Simulation summary

We ran r2SCAN+D3(BJ) on a two-dimensional structure of Pd3PtSe8 (C2/m) (2L) and found that its ⟨dNN⟩ is 2.502 Å, its out-of-plane distance between the outermost atoms is 7.729 Å and its mean interlayer distance is 5.084 Å.

We ran r2SCAN+D4 on a neutral N monovacancy (V_{N}) (site 2 of 8) in Al4GaIn3N8 (Cm) (32-atom cell, chemical potentials of the pure elements) and found that its E_f is 4.35 eV.

We ran DD-PBE0+SOC on P substituting for N in ZnAl2GeN4 (I-42m) (1 in 20) and found that its computed largest energy gap near the Fermi level is 3.669 eV and its computed E_gap (HOMO-LUMO) is 3.669 eV.

We ran PET-OMat-S (machine-learned potential) on BeGeSb2 (I-42d) and found that its c44 is 39.85 GPa, its ν (Hill average) is 0.239, its polycrystalline longitudinal elastic wave velocity vl is 4.293 km s⁻¹, its vt (polycrystal) is 2.513 km s⁻¹ and its Debye temperature from elastic wave velocities is 279.8 K.

We ran MEAM (force field) on the (11-20) face of NiPd (P3m1) (slab thickness = 6.6 Å) and found that its specific surface energy is 1.64 J/m^2.

When AlCu3Ca4 (Pmm2) is calculated with r²SCAN, the lattice parameter a is 4.200 Å, the lattice parameter b is 4.341 Å and the length of lattice vector c is 10.90 Å.

We ran GGA-PBEsol on S substituting for P in Ba8Pd3P (R-3m) (1 in 4) and found that its average DOS within approximately ±0.4 eV of the Fermi level is 0.787 states/eV per atom.

When Zn substituting for Hf in cubic Hf3N4 (I-43d) (4.17% Zn) is calculated with r²SCAN, the lattice parameter a is 6.707 Å, the average bond length at the dopant site (8 nearest neighbors) is 2.381 Å and the per-atom volume change ΔV/V0 is -0.019 %.

We ran HSE on the (001) face of Sc3Te4 (C2/m) (slab thickness = 6.3 Å) and found that its average DOS within approximately ±0.2 eV of the Fermi level is 0.405 states/eV per atom.

We ran DFT-LDA on In-site Zn (Zn_{In}) (next to 1 In and 3 S) in Ga2In2SSe3 (P3m1) (1 in every 8 substituted) (remark: doubtful) and found that its total spin moment per cell is 0.000 μ_B and its max. atomic spin moment ms is 0.000 μ_B.

We ran rev-vdW-DF2 on the (010) face of Al4La3Ge2 (C2/m) (slab thickness = 6.5 Å) and found that its work function is 3.95 eV.

When Sn-site Bi (Bi_{Sn}) (5-fold site) in Sn3ZnRh4Sr2 (C222) (1 in every 9 substituted) is calculated with HSE, the average DOS within approximately ±0.4 eV of the Fermi level is 0.377 states/eV per atom.

When Zr4Se7S (R3m) is calculated with GFN1-xTB (tight binding), the Debye temperature from elastic wave velocities is 188.0 K.

When a neutral Ga monovacancy (V_{Ga}) (3-fold site) in Al4Ga2N3P3 (P3m1) (48-atom cell, chemical potentials of the pure elements) is calculated with GGA-PBEsol (remark: doubtful), the E_f is 4.50 eV.

We ran r²SCAN on the (110) face of IrTiO4 (I41md) (slab thickness = 6.9 Å) and found that its ⟨dNN⟩ is 1.872 Å, its separation of the film's two opposite outermost atomic planes is 6.566 Å and its shortest nearest-neighbor distance is 1.805 Å.

When PdV (P4/nmm) is calculated with MEAM (force field) (remark: doubtful: it relaxed to a cell whose proportions differ from the given one's by over 8%), the G_VRH is 52.79 GPa, the isotropic Young's modulus in the Voigt–Reuss–Hill (VRH) scheme is 145.1 GPa, the c11 is 205.6 GPa, the c12 is 185.2 GPa, the c13 is 158.7 GPa and the c33 is 332.6 GPa.